{"formula": "CaSc3O5", "sg": "Cmcm", "case": "(130) surface", "xc": "r2SCAN meta-GGA", "surface energy γ [J/m2]": 1.1}
{"formula": "Ti₂VO₆(011)", "sg": "C2/m, monoclinic", "xc": "r²SCAN+rVV10", "surface energy γ [J/m2]": 0.9}